First-principles data

[r2SCAN+D3(BJ)] InGaSe2Te (Cm), (001)-plane biaxial strain: -0.75%: strain energy Es = 1.105 meV atom⁻¹, mean in-plane stress (negative in compression) = -0.855 GPa
[optB88-vdW] CdMgS2 (Pmn2_1), under uniaxial strain of +1.2% in the [001] direction: strain energy Es = 0.255 meV atom⁻¹, uniaxial stress σ (positive in tension) = 0.343 GPa
[PET-OMat-S (machine-learned potential)] Mg2NF (I41/amd), +2% biaxial strain in the (110) plane: strain energy Es = 6.515 meV atom⁻¹, mean in-plane stress (negative in compression) = 4.492 GPa
[DFT (r2SCAN)] BaYCuS3 (Cmcm), under +1.12% shear between [001] and [010]: strain energy Es = 0.112 meV atom⁻¹, shear component of the stress tensor = 0.138 GPa